Simulation summary

| crystal | system | functional | remark | result |
|---|---|---|---|---|
| a 4-layer stack of BN in Ab Ca Ab Bc stacking | sites lettered from the bottom, anions in capitals | rev-vdW-DF2 | not checked against measurements | lattice constant a (taken from the isolated layer and kept fixed) 2.509 angstrom; interlayer adhesion energy per interface 21.15 meV Å⁻²; electrostatic potential offset between vacuum plateaus (top minus bottom) 141.3 mV; out-of-plane 2D polarization (positive upward) 1.251 pC/m |
| 5-layer stack of WS2 in AbA BcB AbA BaB CbC stacking | atomic planes listed from the bottom, A/B/C for anions and a/b/c for cations | optB86b-vdW | not checked against measurements | lattice constant a (taken from the isolated layer and kept fixed) 3.168 angstrom; interlayer adhesion energy per interface 25.18 meV Å⁻²; electrostatic potential offset between vacuum plateaus (top minus bottom) 57.7 mV; out-of-plane 2D polarization (positive upward) 0.511 pC/m |
| 5-layer stack of WSe2 in AbA BcB CbC BaB AcA stacking | atomic planes listed from the bottom, A/B/C for anions and a/b/c for cations | r²SCAN+rVV10 | - | lattice constant a (taken from the isolated layer and kept fixed) 3.303 angstrom |
| monolayer α-In2Se3 | relaxed from an initially polar configuration at a biaxial strain of -4%, lower cations in fourfold and upper cations in sixfold coordination | r²SCAN+rVV10 | not checked against measurements; another form is lower than the polar one | lattice parameter 3.870 angstrom; thickness between the outermost atomic planes 6.96 angstrom; height of the middle anion above the metals' mean 0.384 Å; out-of-plane 2D polarization (positive upward) -12.48 pC/m; electrostatic potential difference (top vacuum minus bottom vacuum) -1.410 V; mean in-plane 2D stress (positive if tensile) -4.95 N/m |
| a stack of WS2, MoS2 and WS2 (bottom to top) in AbA BcB AbA stacking | sites lettered from the bottom, anions in capitals, strained to a common lattice | r²SCAN+rVV10 | not checked against measurements | lattice parameter 3.173 angstrom; in-plane biaxial strain of the WS2 layer -0.02 %; in-plane biaxial strain of the MoS2 layer 0.05 %; interlayer adhesion energy per interface 22.08 meV Å⁻²; electrostatic potential offset between vacuum plateaus (top minus bottom) 0.0 mV; out-of-plane 2D polarization (positive upward) 0.000 pC/m |
| 3-layer MoS2 nanosheet with AbA–BcB–CbC interlayer registry | atomic planes listed from the bottom, A/B/C for anions and a/b/c for cations | LDA | not checked against measurements | lattice constant a (taken from the isolated layer and kept fixed) 3.120 angstrom; electrostatic potential offset between vacuum plateaus (top minus bottom) -83.8 mV; out-of-plane 2D polarization (positive upward) -0.742 pC/m |
| a 6-layer stack of MoSe2 in AbA BcB AbA BcB AbA BcB stacking | sites lettered from the bottom, anions in capitals | rev-vdW-DF2 | not checked against measurements | lattice constant a (taken from the isolated layer and kept fixed) 3.294 angstrom; interlayer adhesion energy per interface 22.60 meV Å⁻²; electrostatic potential offset between vacuum plateaus (top minus bottom) -55.0 mV; out-of-plane 2D polarization (positive upward) -0.487 pC/m |
| 4-layer stack of H-MoTe2 in AbA BcB CaC BcB stacking | atomic planes listed from the bottom, A/B/C for anions and a/b/c for cations | r²SCAN+rVV10 | - | lattice constant a (taken from the isolated layer and kept fixed) 3.536 angstrom |
| antiparallel ZrSe2 bilayer undergoing an interlayer translation from the AbC AcB to the AbC BaC registry | under +2% biaxial strain, stacking listed bottom to top, anions in uppercase | LDA | not checked against measurements | strained lattice constant a (fixed at the isolated layer's value at this strain) 3.783 angstrom; Δ(V_vac,top − V_vac,bottom) -190.0 mV; switchable vertical polarization in 2D (half the absolute difference in areal dipole density between the two states) 0.841 pC/m; E_barrier for interlayer sliding 12.37 meV per unit cell; area-normalised energy barrier to interlayer sliding 0.998 meV Å⁻²; ideal interlayer shear strength 232 MPa |
| bilayer of α-In2Se3-type Ga2S3 (fourfold side up) on α-In2Se3-type Ga2S3 (fourfold side down) sliding from AbBcA BcAaB to AbBcA CaBbC stacking | atomic planes listed from the bottom, A/B/C for anions and a/b/c for cations | optB86b-vdW | not checked against measurements | lattice constant a (taken from the isolated layer and kept fixed) 3.610 angstrom |
| stack of α-In2Se3-type In2S3 (fourfold side down), α-In2Se3-type In2S3 (fourfold side down) and α-In2Se3-type In2S3 (fourfold side up) (bottom to top) in AbBcA BcCaB CbAaC stacking | atomic planes listed from the bottom, A/B/C for anions and a/b/c for cations | rev-vdW-DF2 | not checked against measurements | lattice constant a (taken from the isolated layer and kept fixed) 3.891 angstrom |
| a bilayer of H-WSTe (Te-W-S from the bottom) on MoSe2 sliding from AbA BaB to AbA CbC stacking | sites lettered from the bottom, anions in capitals, strained to a common lattice | rev-vdW-DF2 | not checked against measurements | lattice parameter 3.320 angstrom; Δ(V_vac,top − V_vac,bottom) 17.7 mV; switchable vertical polarization in 2D (half the absolute difference in areal dipole density between the two states) 0.079 pC/m |
| untwisted (0°) bilayer InSe under in-plane interlayer translation from AbbA BccB to AbbA CaaC | atomic planes listed from the bottom, A/B/C for anions and a/b/c for cations | optB86b-vdW | not checked against measurements | lattice constant a (taken from the isolated layer and kept fixed) 4.022 angstrom; Δ(V_vac,top − V_vac,bottom) 19.5 mV; switchable vertical polarization in 2D (half the absolute difference in areal dipole density between the two states) 0.086 pC/m; monolayer (1L) 2D stiffness C11 52.7 N/m; monolayer (1L) 2D stiffness C12 14.4 N/m |
| a bilayer of WSSe (Se-W-S from the bottom) on WSSe (S-W-Se from the bottom) sliding from AbA BcB to AbA CaC stacking | sites lettered from the bottom, anions in capitals | r²SCAN+rVV10 | not checked against measurements | lattice constant a (taken from the isolated layer and kept fixed) 3.237 angstrom; magnitude of the electrostatic potential step across a lone WSSe layer on this lattice 0.716 V; Δ(V_vac,top − V_vac,bottom) 71.1 mV; switchable vertical polarization in 2D (half the absolute difference in areal dipole density between the two states) 0.315 pC/m; interlayer E_bind 21.25 meV Å⁻²; E_barrier for interlayer sliding 12.68 meV per unit cell |
| 3-layer stack of GaSe in AbbA CaaC AccA stacking | atomic planes listed from the bottom, A/B/C for anions and a/b/c for cations | r²SCAN+rVV10 | - | lattice constant a (taken from the isolated layer and kept fixed) 3.751 angstrom |
| antiparallel SnS2 bilayer undergoing an interlayer translation from the AbC AcB to the AbC BaC registry | under a normal load of 8 GPa, stacking sequence read from the bottom, uppercase = anion | LDA | not checked against measurements | lattice constant a (taken from the isolated layer and kept fixed) 3.619 angstrom; Δ(V_vac,top − V_vac,bottom) -224.5 mV; switchable vertical polarization in 2D (half the absolute difference in areal dipole density between the two states) 0.994 pC/m; E_barrier for interlayer sliding 96.27 meV per unit cell; area-normalised energy barrier to interlayer sliding 8.487 meV Å⁻²; ideal interlayer shear strength 2013 MPa |
| an antiparallel bilayer of HfS2 sliding from AbC AcB to AbC BaC stacking | under a vertical pressure of 1 GPa, sites lettered from the bottom, anions in capitals | r²SCAN+rVV10 | not checked against measurements | lattice constant a (taken from the isolated layer and kept fixed) 3.627 angstrom; Δ(V_vac,top − V_vac,bottom) -71.8 mV; switchable vertical polarization in 2D (half the absolute difference in areal dipole density between the two states) 0.318 pC/m; E_barrier for interlayer sliding 17.42 meV per unit cell; area-normalised energy barrier to interlayer sliding 1.529 meV Å⁻²; ideal interlayer shear strength 366 MPa |
| antiparallel HfSe2 bilayer undergoing an interlayer translation from the AbC AcB to the AbC BaC registry | under a normal load of 1 GPa, stacking sequence read from the bottom, uppercase = anion | LDA | not checked against measurements | lattice constant a (taken from the isolated layer and kept fixed) 3.674 angstrom; Δ(V_vac,top − V_vac,bottom) -245.4 mV; switchable vertical polarization in 2D (half the absolute difference in areal dipole density between the two states) 1.086 pC/m; E_barrier for interlayer sliding 18.23 meV per unit cell; area-normalised energy barrier to interlayer sliding 1.559 meV Å⁻²; ideal interlayer shear strength 371 MPa |
| bilayer of MoSSe (S-Mo-Se from the bottom) sliding from AbA BcB to AbA CaC stacking | atomic planes listed from the bottom, A/B/C for anions and a/b/c for cations | r²SCAN+rVV10 | - | lattice constant a (taken from the isolated layer and kept fixed) 3.236 angstrom |
| a stack of α-In2Se3-type Ga2Se3 (fourfold side down), α-In2Se3-type Ga2Se3 (fourfold side up) and α-In2Se3-type Ga2Se3 (fourfold side up) (bottom to top) in AbBcA BaCcB CbAaC stacking | sites lettered from the bottom, anions in capitals | rev-vdW-DF2 | not checked against measurements | lattice constant a (taken from the isolated layer and kept fixed) 3.808 angstrom |